First-principles data

HSE06 hybrid DFT gives HfO3Zn (space group R3c) a conduction-band effective mass of 0.40 m0.

r2SCAN+D3(BJ) predicts that C6H6AlIO2 (space group P-1) (at 2 GPa) (remark: doubtful) has a conduction-band effective mass of 2.88 m0.